Computed values

When hexagonal YAlSi(101̄2) (space group P6₃/mmc, No. 194) is calculated with r2SCAN, the E_vac − E_F is 3.57 eV.
We ran r²SCAN+D4 on La2Sc2TeSe5 (space group Amm2) and found that its calculated density is 5.67 g/cc and its ΔE vs. competing phases is 34 meV per atom.
We ran r2SCAN on rhombohedral Ba₂Pd (space group R3̄m, No. 166) and found that its net magnetic moment μ is 0.00 μB per atom.
We ran r2SCAN on the (11-20) surface of Al2WN4 (space group R-3) and found that its γ_surf is 1.91 J/m².
When hexagonal BaCuAg(0001) (space group P6̄m2, No. 187) is calculated with r2SCAN, the γ_surf is 0.78 J/m².
We ran r2SCAN on cubic PbB₆ (space group Pm3̄m, No. 221) and found that its atomic volume is 10.7 A^3/atom.
When orthorhombic ZnAlSbTe (space group Pca2₁, No. 29) is calculated with r2SCAN, the calculated density is 4.89 g/cc, the ΔE vs. competing phases is 16 meV per atom and the energy of cohesion is 2.87 eV per atom.
When monoclinic Ba₃Nb₅O₁₄N (space group Pc, No. 7) is calculated with r²SCANh, the atomic volume is 14.0 A^3/atom.
We ran r2SCAN on rhombohedral KPaO₃(112̄0) (space group R3̄c, No. 167) and found that its γ_surf is 1.02 J/m².
We ran r2SCAN on hexagonal NbN (space group P6̄2m, No. 189) and found that its E_form is -1.34 eV per atom. As measured, NbN (phase not stated) has a formation enthalpy of -59 kcal/mol, or -1.28 eV/atom (298 K).
When orthorhombic HfGe₂ (space group Fddd, No. 70) is calculated with r2SCAN, the r2SCAN resistivity of a square wire of width 8 nm at room temperature is 24.8 uOhm cm.
When hexagonal Cs₃LiZnGaSb₃ (space group P6̄, No. 174) is calculated with r²SCAN+rVV10, the shear modulus is 16 GPa and the elastic modulus (E) is 39 GPa.
When CuBSe2 (space group I-42d) (temperature: 300) is calculated with Boltzmann equation in PET-MAD, on a structure that the potential relaxed and DFT didn't, the off-diagonal fraction κ_OD/κ_L at room temperature (phonon Boltzmann transport, MLFF) is 3.01 %, the fraction of the scattering of heat-carrying phonons arising from four-phonon (4ph) processes at room temperature in a Boltzmann transport calculation with a machine learning interatomic potential (MLIP) is 8.9 %, the Λ at κ_cum/κ_L = 0.5 (MLP-based phonon BTE, 300 K) is 78.5 nm, the κ_ph(300 K) along a from Boltzmann transport with a machine-learned force field is 6.25 W m⁻¹ K⁻¹, the b-axis lattice thermal conductivity at room temperature (machine-learned interatomic potential, phonon BTE) is 6.25 W m⁻¹ K⁻¹ and the lattice thermal conductivity along the c axis at room temperature (BTE, MLIP) is 6.93 W m⁻¹ K⁻¹.
We ran r2SCAN on the (11-23) surface of Zr8Tc (space group R-3) and found that its γ_surf is 1.76 J/m².
We ran r2SCAN on the (113) surface of NbZn2Ga (space group P42/mmc) and found that its γ_surf is 1.87 J/m².
When orthorhombic La₂Pd₃Si₅(121) (space group Ibam, No. 72) is calculated with r2SCAN, the γ_surf is 1.32 J/m².
We ran r²SCAN+rVV10 on hexagonal LiMg₂RuH₇ (space group P6₃/mmc, No. 194) and found that its shear modulus is 42 GPa and its elastic modulus (E) is 102 GPa.
When rhombohedral Mg₃Al₃B₁₀O (space group R3m, No. 160) is calculated with r2SCAN, the E_form is -0.48 eV per atom.
We ran r²SCAN+rVV10 on Li7MgTe2 (space group R3m) and found that its atomic volume is 20.7 A^3/atom.
We ran r²SCAN+rVV10 on trigonal Sc₂O₂Se (space group P3̄m1, No. 164) and found that its calculated density is 4.70 g/cc, its ΔE vs. competing phases is 11 meV per atom and its energy of cohesion is 6.64 eV per atom.
When Li2CuH3 (space group Immm) is calculated with r2SCAN, the shear modulus is 35 GPa and the elastic modulus (E) is 84 GPa.
We ran r2SCAN on cubic MnPtSi (space group F4̄3m, No. 216) and found that its E_form is -0.55 eV per atom.
When romarchite (SnO) is calculated with r2SCAN, the bulk modulus K is 37 GPa. In experiments on it, the bulk modulus is 35 GPa.
We ran r²SCAN+U on hexagonal WBO₃ (space group P6₃/m, No. 176) (remark: without scattering by spins) and found that its r2SCAN+U phonon thermal conductivity in the a direction at room temperature from Boltzmann transport theory is 15.27 W m⁻¹ K⁻¹, its b-axis lattice thermal conductivity κ_l at room temperature from Boltzmann transport theory at the r²SCAN+U level is 15.27 W m⁻¹ K⁻¹, its κ_L along c at room temperature (r2SCAN+U, phonon BTE) is 24.86 W m⁻¹ K⁻¹, its lattice thermal conductivity along the most conductive direction at room temperature (BTE, r2SCAN+U) is 24.86 W m⁻¹ K⁻¹ and its directionally averaged isotopically pure lattice thermal conductivity κ_lat at room temperature from the Boltzmann transport equation with r²SCAN+U is 18.81 W m⁻¹ K⁻¹.
We ran r2SCAN on orthorhombic ZrGeSi (space group Cmcm, No. 63) (spin-orbit: if heavy) and found that its ρ_el-ph (T = 300 K, lowest-resistivity direction) is 14.90 uOhm cm, its ratio of the resistivity along the least conductive direction to that along the most conductive is 3.81, its electrical resistivity due to phonon scattering at 77 K in the Ziman approximation, using r2SCAN with any correction for spin-orbit interaction is 2.34 uOhm cm, its r2SCAN phonon-limited temperature coefficient of resistivity α at room temperature with any correction for spin-orbit coupling is 0.386 % per K, its electron transport relaxation time τ_tr at room temperature (Drude model, r2SCAN, incl. any SOC correction) is 21.9 fs and its r2SCAN plasma energy including any spin-orbit correction is 3.30 eV.
We ran r2SCAN on tetragonal LiHg₂InTe₄ (space group I4̄, No. 82) and found that its shear modulus is 13 GPa and its elastic modulus (E) is 34 GPa.
We ran HSE06 on rhombohedral Cu₆Cd₃Sb₄Se₁₂ (space group R3, No. 146) and found that its theoretical band gap is 0.95 eV.
We ran r2SCAN on Zr7N6H2 (space group R-3m) and found that its Allen-Dynes logarithmic average frequency ω_ln calculated with the r2SCAN functional is 30.0 meV, its λ_L (clean limit) is 43 nm, its coherence length ξ of the defect-free superconductor calculated with the r2SCAN functional is 72 nm, its spread of SC gap Δ(k) over the FS, r2SCAN is 43 % and its r2SCAN-calculated λ × mean-squared phonon energy is 1248 meV².
We ran r²SCAN+U on triclinic AlVO₄ (space group P1̄, No. 2) and found that its bulk modulus K is 122 GPa.
When orthorhombic In₂O₂F (space group Ibca, No. 73) is calculated with r²SCAN+rVV10, the atomic volume is 14.4 A^3/atom.
When trigonal NbBe₂C₂ (space group P3̄m1, No. 164) is calculated with PBEsol, the calculated density is 5.28 g/cc, the ΔE vs. competing phases is 58 meV per atom and the DOS at the Fermi level is 0.22 per eV per atom.
We ran r²SCAN+U on trigonal Ti₂Ta₆O₁₁ (space group P3̄m1, No. 164) and found that its E_form is -2.67 eV per atom.